Formula & Symmetry & Functional & Result \\
\hline
strontium vanadium oxide (Sr4V4O11) & Pm & r²SCAN+U & electrons per atom (filled shells, V 3d) 3.1; band centre from the valence band top (filled shells, V 3d) -3.61 eV; electrons per atom (filled shells, O 2p) 5.1; band centre from the valence band top (filled shells, O 2p) -4.27 eV \\
Zn3Al intermetallic & P4/mmm & DFT (r2SCAN) & electrons per atom (filled shells, Zn 3d) 10; band centre from the Fermi level (filled shells, Zn 3d) -7.89 eV; electrons per atom (filled shells, Al 3p) 2.8; band centre from the Fermi level (filled shells, Al 3p) -4.52 eV \\
MnRu6Al5 intermetallic & Cmmm & DFT (r2SCAN) & electrons per atom (filled shells, Mn 3d) 5.5; band centre from the Fermi level (filled shells, Mn 3d) -2.61 eV; electrons per atom (filled shells, Ru 4d) 7.6; band centre from the Fermi level (filled shells, Ru 4d) -2.23 eV; electrons per atom (filled shells, Al 3p) 2.0; band centre from the Fermi level (filled shells, Al 3p) -3.61 eV \\
manganese iron chromium oxide (Mn3FeCr8O16) & Cm & r²SCAN+U & electrons per atom (filled shells, Mn 3d) 5.2; band centre from the valence band top (filled shells, Mn 3d) -2.87 eV; electrons per atom (filled shells, Fe 3d) 6.2; band centre from the valence band top (filled shells, Fe 3d) -3.55 eV; electrons per atom (filled shells, Cr 3d) 4.1; band centre from the valence band top (filled shells, Cr 3d) -2.89 eV \\
MnFeSn4 intermetallic & I422 & DFT (r2SCAN) & electrons per atom (filled shells, Mn 3d) 5.8; band centre from the Fermi level (filled shells, Mn 3d) -2.74 eV; electrons per atom (filled shells, Fe 3d) 6.8; band centre from the Fermi level (filled shells, Fe 3d) -2.53 eV; electrons per atom (filled shells, Sn 5s) 1.6; band centre from the Fermi level (filled shells, Sn 5s) -7.15 eV \\
thallium uranium selenide (Tl5USe5) & C2/m & r²SCAN+rVV10 & electrons per atom (filled shells, Se 4p) 4.4; band centre from the valence band top (filled shells, Se 4p) -1.92 eV \\
Pd4Cu intermetallic & I4/mmm & DFT (r2SCAN) & electrons per atom (filled shells, Pd 4d) 9.3; band centre from the Fermi level (filled shells, Pd 4d) -2.53 eV; electrons per atom (filled shells, Cu 3d) 9.7; band centre from the Fermi level (filled shells, Cu 3d) -2.14 eV \\
barium strontium oxide (Ba3SrO4) & Pm-3m & DFT (r2SCAN) & electrons per atom (filled shells, Ba 5p) 5.9; band centre from the valence band top (filled shells, Ba 5p) -10.91 eV; electrons per atom (filled shells, O 2p) 5.4; band centre from the valence band top (filled shells, O 2p) -1.08 eV \\
Sr2Pt2GaSn3 intermetallic & Cm & DFT (r2SCAN) & electrons per atom (filled shells, Pt 5d) 9.1; band centre from the Fermi level (filled shells, Pt 5d) -3.64 eV; electrons per atom (filled shells, Ga 4s) 1.4; band centre from the Fermi level (filled shells, Ga 4s) -6.25 eV; electrons per atom (filled shells, Ga 4p) 2.4; band centre from the Fermi level (filled shells, Ga 4p) -3.00 eV \\
copper chromium zirconium sulfide (CuCrZrS4) & Cm & DFT (r2SCAN) & electrons per atom (filled shells, Cu 3d) 9.7; band centre from the valence band top (filled shells, Cu 3d) -1.84 eV; electrons per atom (filled shells, Cr 3d) 4.7; band centre from the valence band top (filled shells, Cr 3d) -2.48 eV; electrons per atom (filled shells, Zr 4d) 2.6; electrons per atom (filled shells, S 3p) 4.7 \\
barium calcium aluminum germanide (Ba2CaAlGe2) & Ibam & DFT (r2SCAN) & electrons per atom (filled shells, Ge 4p) 3.9; band centre from the Fermi level (filled shells, Ge 4p) -2.18 eV \\
palladium chromium telluride (PdCrTe6) & P-1 & r²SCAN+rVV10 & electrons per atom (filled shells, Pd 4d) 9.1; band centre from the Fermi level (filled shells, Pd 4d) -3.76 eV; electrons per atom (filled shells, Cr 3d) 5.0; band centre from the Fermi level (filled shells, Cr 3d) -2.31 eV; electrons per atom (filled shells, Te 5s) 1.9; band centre from the Fermi level (filled shells, Te 5s) -11.55 eV \\